DFT results

Task: estimate the AM05 result for D019 Mg$_3$Y [P6$_3$/mmc].
Answer: density of states within about 0.4 eV of the Fermi level 0.777 states/eV per atom

Q: What does r2SCAN give for neutral antisite Ti on the Nb sublattice (TiNb) in trigonal K$_3$Nb$_2$O$_9$Ti [P$\bar{3}$m1] (30 atoms/cell)?
A: The density of states within about 0.4 eV of the Fermi level is 0.441 states/eV per atom.

Q: What does PBEsol give for O on the B site (OB) in tetragonal ditungsten boride [I4/mcm] (x_O = 25%)?
A: The density of states within about 0.4 eV of the Fermi level is 0.517 states/eV per atom.

Q: What does PBEsol give for neutral interstitial H (H$_{i}$) in tetragonal NiRh [I4$_1$/amd] (36 atoms/cell)?
A: The density of states within about 0.4 eV of the Fermi level is 1.575 states/eV per atom.

Task: estimate the GAM result for a neutral Sr-on-La antisite (next to 1 La, 12 Rh and 3 Sr) in SrLa3Rh8 [R3m] (36-atom cell).
Answer: density of states within about 0.4 eV of the Fermi level 0.869 states/eV per atom

Q: What does HSE06 give for tetragonal Cu$_4$Ge$_3$SnSr$_2$ [P$\bar{4}$m2]?
A: The density of states within about 0.4 eV of the Fermi level is 0.354 states/eV per atom.

Q: What does PBEsol give for La substituting for Ba in BaYIn2 [P4/mmm] (1 in 8)?
A: The density of states within about 0.4 eV of the Fermi level is 0.682 states/eV per atom.

Q: What does PBEsol give for Te on the S site (TeS) (next to 2 Sn and 1 Ti) in a sheet of S$_2$Se$_6$Sn$_3$Ti (x_Te = 25%)?
A: The density of states within about 0.4 eV of the Fermi level is 0.227 states/eV per atom.

Task: estimate the vdW-DF2 result for As on the S site (AsS) (site 1 of 6) in trigonal MoNbS$_6$W [P3m1] (1/24 substitution).
Answer: density of states within about 0.4 eV of the Fermi level 0.290 states/eV per atom

Q: What does r2SCAN give for orthorhombic Ca$_2$IrLa [Pnma]?
A: The density of states within about 0.4 eV of the Fermi level is 0.777 states/eV per atom.

Q: What does LDA give for neutral antisite In on the Ag sublattice (InAg) in orthorhombic AgIn$_2$Sr [Cmcm] (32 atoms/cell)?
A: The density of states within about 0.4 eV of the Fermi level is 0.390 states/eV per atom.

Q: What does r2SCAN give for Pt on the Rh site (PtRh) (12-fold site) in tetragonal PRh$_3$Y [I4mm] (1/15 substitution)?
A: The density of states within about 0.4 eV of the Fermi level is 0.510 states/eV per atom.

Q: What does LDA give for tetragonal NTi$_2$V$_2$ [P4/mmm]?
A: The density of states within about 0.4 eV of the Fermi level is 0.954 states/eV per atom.

Q: What does rSCAN give for cubic IrSn$_2$ [Fm$\bar{3}$m]?
A: The density of states within about 0.4 eV of the Fermi level is 0.403 states/eV per atom.

Task: estimate the mTASK result for tetragonal LaPd$_6$Y [P4/mmm].
Answer: density of states within about 0.4 eV of the Fermi level 0.302 states/eV per atom

Q: What does HSE06 give for Sb on the Sn site (SbSn) (next to 3 In, 4 Ni and 2 Rh) in orthorhombic In$_3$Ni$_5$RhSn$_3$ [Pmm2] (1/6 substitution)?
A: The density of states within about 0.4 eV of the Fermi level is 0.367 states/eV per atom.